Computed values

(101) surface of α-cristobalite SiO2 with 4.9 Q³ silanols/nm², band of the Si-O stretch of OH bonded to Si (mixed with the bend of OH bonded to Si; motion of the slab's own bonds; the higher in wavenumber of 2 such; 2 modes per cell) at the reacting site after the step O-Ru(C5H5)* + H2O + H2O → O-Ru(OH)* + CpH + H2O (earlier: RuCp2 binds at O-H and loses Cp as CpH), slab model with a cell area of 1.6 nm² by PBEsol (remark: not checked against measurements; the product may have lower forms) → infrared intensity (per cell, field normal to the surface) 70 km/mol
reaction Al(N(CH3)2)2(Me-amd)* → Al(N(CH3)2)(Me-amd)* + N(CH3)2* on Al-terminated NiAl(100), Me-amd: N,N'-dimethylacetamidinate by harmonic transition-state theory on r2SCAN+rVV10//rev-vdW-DF2 (remark: the same calculation in rev-vdW-DF2 missed its lab check on barriers; the barrier may be far too high, as the path may not begin at the reactant's lowest pose; no saddle, as the path falls straight to the products) → log10 of the forward rate constant in s⁻¹ (200 °C) 3.3, log10 of the forward rate constant in s⁻¹ (300 °C) 5.0, log10 of the forward rate constant in s⁻¹ (400 °C) 6.2, log10 of the backward rate constant in s⁻¹ (300 °C, per site at unit coverages) 3.7, log10 of the reaction probability per collision from the gas (300 °C) 0.0
MgO, complex of a Li-on-Mg substitution and a Na-on-Mg substitution, most stable geometry for each charge state by DD-r2SCAN (remark: the pair may not be bound; not checked against measurements) → lowest principal value of the elastic dipole (positive if it expands the crystal) (charge -2, Fermi level at the valence band top) 7.8 eV, middle principal value of the elastic dipole (positive if it expands the crystal) (charge -2, Fermi level at the valence band top) 8.0 eV, highest principal value of the elastic dipole (positive if it expands the crystal) (charge -2, Fermi level at the valence band top) 8.8 eV
AlN(0001), with OH on three in four of the top Al atoms and H2O on the rest, Cl atom (bonded to Zr; accepting an H bond from O; one of 4 alike) of intact adsorbed ZrCl4, coverage 1.00 per nm² by r2SCAN on r2SCAN+rVV10 geometries (remark: the slab has an unscreened polarization field; the surface is metastable, as it has a lower form; partly dissociated, with a bond stretched by over 18%; a bond of the surface opens) → Bader charge of Cl (ground state) -0.64 e, Bader charge of Cl (with the core hole, counting its charge) 0.06 e, adsorbate's gain of Bader electrons with the core hole (which overstates the charge transfer) 0.17, range of the initial-state Cl 2p3/2 shifts over the like atoms (highest less lowest) 0.38 eV
orthorhombic Hf0.5Zr0.5O2 capacitor with TiN(111) electrodes and an excess of 5.6 oxygen atoms per nm², N atom (bonded to 6 Ti at 2.15 to 2.17 Å; 3.0 Å from the defect's centre; 3.5 Å into the electrode from the electrode's outer plane that the polarization points away from) at O on N's site (3.5 Å into the electrode from the electrode's outer plane that the polarization points towards) in a stack by r2SCAN (remark: one small model of the interface; the oxide has a head-to-head domain wall) → Bader charge of N (ground state) -1.82 e
zinc-blende ZnS(110) with 1 ML of H2S (one per surface Zn), one-third dissociated into SH and H, band of the S-H stretch of hydrogen-bonded SH2 bonded to Zn (the higher in wavenumber of 2 such; one mode per cell), slab model with a cell area of 1.2 nm² by r2SCAN+rVV10 (remark: not checked against measurements) → infrared intensity (per cell, field normal to the surface) 36 km/mol
amorphous 3:2:1 indium-gallium-zinc oxide, H atom (neighbours Ga at 1.57 Å (which has 3 O), Ga at 2.02 Å (4 O); nearest O at 2.36 and 2.63 Å) at an O vacancy holding one H (charge +1; as H on metal; the missing O was bonded to 1 In and 2 Ga; nearest metals Ga at 1.7 Å, Ga at 2.1 Å, In at 2.5 Å, Ga at 3.0 Å and Zn at 3.6 Å) by LAK on r2SCAN geometries (remark: such values missed their lab check, which had only other elements; a learned potential made the glass) → quadrupole coupling C_Q of ²H 0.091 MHz, field-gradient asymmetry η 0.10
amorphous In-Zn oxide (In:Zn = 5:1), O atom (bonded to 3 In; to 4 In without the defect; 3.79 Å from the defect) at an O vacancy holding two H (charge 0; as two H on metals; the missing O was bonded to 3 In; nearest metals In at 2.0 Å, In at 2.1 Å, In at 2.2 Å, In at 3.3 Å and Zn at 3.3 Å) by LAK on r2SCAN geometries (remark: such values missed their lab check; a learned potential made the glass) → quadrupole coupling C_Q of ¹⁷O 4.15 MHz
oxygen vacancy near the HfO2/GaN(0001) interface, amorphous HfO2 on GaN(000-1) (N face), interface no. 2, 4.7 Å from the interface into the HfO2, site with 3 Hf nearest neighbours by HISS (remark: one site in one model; one charge is only metastable; not converged with the cell's size; a lower structure may be missing; the same calculation in HSE06 missed its lab check) → transition level above valence band of GaN (+2/+1) 4.11 eV
Mo(110) covered by a half-monolayer O adlayer in threefold hollows, (2×1) periodicity, one impact of a neutral 50 eV Ar atom, along the normal, straight-in line passing 0.72 Å from O (z = +1.1 Å) and 0.97 Å from Mo (z = −0.1 Å), z from the top, slab at 0 K, when the projectile feels its largest force by r2SCAN (remark: not checked against measurements; one trajectory, not a mean) → potential energy (relative to the slab at rest and the projectile far away) 32.42 eV
the aqueous cleavage of the Si-O bond of Si(NH2)2(OH)-OSiH3 (a cluster model of silicon oxynitride) by H2F3⁻, 3 further explicit waters, etchant at 1 mol/L, associative path by PBE0-D3(BJ)/SMD//B3LYP-D4 (remark: this method missed its lab check; the change with temperature is unreliable; probably overstates the barrier, as another protonated group would leave first) → log10 of the Eyring rate per bond in s⁻¹ (80 °C, 1 mol/L of etchant) -0.1
Ti-site Ga dopant at a head-to-tail 90° domain wall on the (101) plane of tetragonal PbTiO3, charge state -1, defect at fractional coordinates (0.5, 0.5, 0.5) of the nonpolar parent cell, one defect per 89 Å² of domain wall by r2SCAN+rVV10 (remark: not checked against measurements; the periodic cell distorts the wall's potential step; uncorrected for its images' field, which can attract the wall) → binding energy to the wall (positive if they attract) 0.080 eV, size of its energy difference between the two domains 0.000 eV